Task: estimate the SevenNet-0 (machine-learned potential) result for In2LuLa5N2 [I4/mmm].
Answer: VRH shear modulus G 24.22 GPa, E_VRH 65.40 GPa, C11 94.09 GPa, C12 58.92 GPa, C13 54.60 GPa and C33 137.9 GPa

Q: What does WC give for AlGa2ScN4 [Pmm2]?
A: The calculated band gap E_g is 2.52 eV.

Q: What does OFR2 give for Al2Ga2PSb3 [Cm]?
A: The calculated band gap E_g is 0.57 eV.

Q: What does optPBE-vdW give for ZnLaAs [P63/mmc] (remark: without LO-TO splitting)?
A: The highest optical phonon frequency at Γ is 220 cm^-1.

Task: estimate the DFT-PBEsol result for Ga3BP3Sb [Amm2] (on the lattice of Al3BP3Sb).
Answer: calculated E_g (direct) 0.736 eV

Q: What does HSE12s give for AlInCu2TeSe3 [P1]?
A: The calculated E_g (direct) is 1.565 eV.

Q: What does DFT (r2SCAN) give for Zn3Al2S5Se [R3] (remark: without LO-TO splitting)?
A: The highest optical phonon frequency at Γ is 438 cm^-1.

Task: estimate the DD-RSH-CAM result for CaMgSbI [R-3m].
Answer: calculated band gap E_g 2.74 eV

Task: estimate the vdW-DF-C09 result for Lu4N2Te2Se [C2/m] (remark: doubtful: it includes the strain energy of another functional's geometry).
Answer: formation energy from the elements -1.77 eV/atom

Task: estimate the Stillinger-Weber (force field) result for Hg3Cd3Se2Te4 [Cm].
Answer: VRH shear modulus G 19.23 GPa, E_VRH 50.58 GPa, VRH Poisson's ratio 0.315, v_L (polycrystal) 3.185 km s⁻¹, polycrystalline transverse sound velocity 1.655 km s⁻¹ and θ_D from elastic constants 174.3 K

Q: What does PET-OMat-S (machine-learned potential) give for WTi3 [Cmcm]?
A: The volume is 16.6 Å3/atom.

Q: What does r²SCAN+SOC give for AuTa4 [Fmmm]?
A: The average DOS within approximately ±0.4 eV of the Fermi level is 0.908 states/eV per atom.

Q: What does v2-sregTM give for SnGeSi2O8 [C2/m]?
A: The calculated E_g (direct) is 3.050 eV.

Task: estimate the DFT (r2SCAN) result for Ga5IrTi3 [P-62m] (on the lattice of Zr3IrGa5).
Answer: basal-plane ρ_e-ph at 300 K 169.6 μΩ cm, phonon-limited resistivity along the c axis at 300 K 141.8 μΩ cm, dimensionless electron–phonon coupling λ_el-ph 0.762 and average distance an electron travels between collisions at 300 K 1.644 nm

Task: estimate the MACE-MPA-0 (machine-learned potential) result for Al2Ga2In2SbAs5 [P1].
Answer: v_L (polycrystal) 4.406 km s⁻¹, polycrystalline transverse sound velocity 2.352 km s⁻¹ and θ_D from elastic constants 262.8 K

Q: What does GFN1-xTB (tight binding) give for GaInP2 [R3m]?
A: The volume is 24.1 Å3/atom.

Task: estimate the DFT (LDA) result for Ga3AsSb2 [P3m1].
Answer: volume 25.9 Å3/atom

Task: estimate the hybrid DFT (HSE06) result for Pd2ScSi2 [I4/mmm].
Answer: volume 15.9 Å3/atom

Task: estimate the r²SCAN+rVV10 result for AlHg2AgSe3S [Cm].
Answer: m_e* 0.08 m_e

Task: estimate the DFT-PBEsol result for InPtRu2 [I4/mmm].
Answer: resistivity ρ at 300 K 21.5 μΩ cm

Task: estimate the DFT (r2SCAN) result for Pb2SrBr5Cl [Cm].
Answer: cell parameter a 17.65 Å, unit cell dimension b 4.586 Å, c-axis lattice parameter 7.775 Å, mass density 4.951 g/cm³, nearest-neighbor distance averaged over all atoms 2.989 Å and conventional-cell β 93.03 °

Q: What does DFT-PBEsol give for GaAl2SbAs2 [P1] (remark: doubtful)?
A: The static ε_r is 13.7.

Q: What does r²SCAN+D4 give for Li2MgZnN2 [R3m]?
A: The hole effective mass (harmonic mean over directions) is 0.520 m_e.

Q: What does DFT (r2SCAN) give for TaLa2NaS4O2 [P1]?
A: The average distance between each S atom and its closest neighbour is 2.476 Å.

Q: What does HISS give for B2 InRh (+1.6% biaxial strain in the (110) plane, other dimensions held)?
A: The calculated band gap E_g is 0.00 eV.

Task: estimate the optB88-vdW result for HfSc2PbO6 [R3].
Answer: m_e* 1.12 m_e

Q: What does DFT-PBEsol give for Ba2Al3InSe4Te4 [Pm]?
A: The average high-frequency dielectric constant is 6.732 and the polarization-averaged long-wavelength refractive index is 2.595.

Task: estimate the Stillinger-Weber (force field) result for Hg5S4Se [Imm2].
Answer: volume 25.7 Å3/atom

Task: estimate the DFT-PBEsol result for CdCN2 [I-42d] (+0.75% biaxial strain in the (100) plane).
Answer: calculated band gap E_g 2.54 eV

Task: estimate the hybrid DFT (HSE06) result for YAgSSe [R3m].
Answer: mass density 5.589 g/cm³, nearest-neighbor distance averaged over all atoms 2.803 Å, cell parameter a 4.071 Å, c-axis lattice parameter 19.12 Å and average Ag-site bond length (6 nearest neighbors) 2.875 Å

Task: estimate the SevenNet-l3i5 (machine-learned potential) result for Cd4HgSeTe4 [R3m].
Answer: lowest Γ-point phonon frequency excluding acoustic modes (imaginary reported as negative) 18.15 cm^-1

Task: estimate the PET-MAD-S 1.6 (machine-learned potential) result for In3AgP2Te2 [P-4m2].
Answer: bulk modulus K 52 GPa